We ran PBEsol on a neutral I vacancy defect (site 1 of 3) in TlIn4I5 (Immm, #71) (supercell size: 30 atoms) (remark: doubtful: the moment doesn't fit the electron count, so bands are partly filled on this k-mesh) and found that its net spin magnetisation per cell is 0.667 μB and its largest atomic spin magnetic moment is 0.043 μB. When a Na-for-Ta substitution in double perovskite strontium aluminum tantalate (substituted fraction x = 1/4) is calculated with r2SCAN (remark: doubtful: the moment doesn't fit the electron count, so bands are partly filled on this k-mesh), the net spin magnetisation per cell is 3.597 μB and the largest atomic spin magnetic moment is 0.334 μB. When Ge substituting for Ga (site 1 of 2) in Ga2Al4P3As3 (P3m1) (1 in 8) is calculated with MS2 (remark: doubtful: the moment doesn't fit the electron count, so bands are partly filled on this k-mesh), the net spin magnetisation per cell is 0.569 μB and the largest atomic spin magnetic moment is 0.061 μB. We ran r2SCAN on Al substituting for Ge in Sr3Ga3Ge2TaO14 (P321) (1 in 4) and found that its net spin magnetisation per cell is 1 μB and its largest atomic spin magnetic moment is 0.425 μB. We ran LDA on a neutral Al vacancy defect (site 2 of 5) in GaAl5P2As4 (P3m1, #156) (supercell size: 48 atoms) (remark: doubtful: the moment doesn't fit the electron count, so bands are partly filled on this k-mesh) and found that its net spin magnetisation per cell is 1.211 μB and its largest atomic spin magnetic moment is 0.476 μB. When an As-for-Se substitution in Cd6SSe2Te3 (Pmm2, #25) (substituted fraction x = 1/4) is calculated with PBEsol (remark: doubtful), the net spin magnetisation per cell is 0.444 μB and the largest atomic spin magnetic moment is 0.118 μB. We ran LDA on Rh substituting for Pb in pyrite-type PbO2 (Pa-3) (1 in 8) (remark: doubtful: the moment doesn't fit the electron count, so bands are partly filled on this k-mesh) and found that its net spin magnetisation per cell is 1.283 μB and its largest atomic spin magnetic moment is 0.671 μB. When a Si-for-Bi substitution (3-fold site) in HP-bismuth oxide (substituted fraction x = 1/16) is calculated with r2SCAN+D3(BJ) (remark: doubtful: the moment doesn't fit the electron count, so bands are partly filled on this k-mesh), the net spin magnetisation per cell is 0.669 μB and the largest atomic spin magnetic moment is 0.031 μB.